Calculated properties

GaZn<sub>2</sub>AgO<sub>4</sub> in No. 121, H<sub>i</sub> defect; r2SCAN with HSE06 band edges; (+1/0) defect level above the top of the valence band 1.62 eV; (+1/0) defect level below the bottom of the conduction band 0.03 eV
Ge<sub>7</sub>Si<sub>25</sub> in No. 1, (110) facet, terminated by Ge<sub>4</sub>Si<sub>4</sub> over Ge<sub>2</sub>Si<sub>6</sub>, from the bulk band edges; r²SCAN; electron affinity χ 4.2 eV
Mo<sub>5</sub>As<sub>4</sub> in No. 87; r²SCAN; minimum Mo–As interatomic distance 2.49 Å; Mo–Mo nearest-neighbor distance 2.79 Å
rhombohedral SbSiTe3 in R-3, no. 148; r2SCAN+rVV10; electron affinity (EA) of a single layer 3.79 eV; layer thickness d (between outermost atomic centres) 3.92 Å; monolayer strain on release from the crystal -0.3 %; centre-to-centre layer separation in the crystal 7.21 Å; d<sub>min</sub> (interlayer, atom to atom) 4.08 Å
Sc<sub>2</sub>SrF<sub>8</sub> in No. 12, Sr<sub>Sc</sub> defect; r2SCAN with HSE06 band edges (remark: further charges may be stable); no. of unpaired e⁻ (charge 0) 1; no. of unpaired e⁻ (charge -1) 0.00
β-Al2TiO5 in Cmcm, Cl on O's site, site 8f at 0 0.04 0.62; r2SCAN with HSE06 band edges; zero-phonon line (ZPL) for hole capture at q = 0 3.86 eV; structural relaxation energy after a defect of charge 0 captures a hole 0.58 eV; avg. phonon energy (h⁺ capture at q = 0) 104 meV; classical energy barrier for hole capture by multiphonon emission at charge 0 4.67 eV; peak photon energy emitted if hole capture by the 0 charge state is radiative 3.28 eV; emission FWHM at 300 K for hole capture in charge state 0 0.59 eV
OsInSr<sub>2</sub>O<sub>6</sub> in No. 14, (001) facet, terminated by 2 O over InOs, from the bulk band edges; r²SCAN; valence band maximum below the vacuum level 4.7 eV
erniggliite (SnTl<sub>2</sub>As<sub>2</sub>S<sub>6</sub>), (0001) facet, terminated by Tl over 3 S; r2SCAN+rVV10; E<sub>surf</sub> 0.2 J m⁻²
Ba3TiS5 in I4/mcm; r2SCAN+rVV10; minimum Ti–S interatomic distance 2.24 Å; minimum Ba–S interatomic distance 3.09 Å
double perovskite InBa<sub>2</sub>SbO<sub>6</sub>, Sn<sub>In</sub> defect; HSE; (+1/0) defect level above the top of the valence band 2.62 eV; (+1/0) defect level below the bottom of the conduction band 0.00 eV
SrSi<sub>2</sub>O<sub>5</sub> in No. 64; r²SCAN; energy above the hull (EAH) 117 meV atom⁻¹; atomisation energy per atom 6.23 eV per atom; mass density 4.53 g/cm³
monoclinic manganese metavanadate, (010) facet, terminated by MnV<sub>2</sub>O<sub>6</sub> over MnV<sub>2</sub>O<sub>6</sub>; r2SCAN+U; local magnetic moment of the topmost Mn atoms 4.14 μB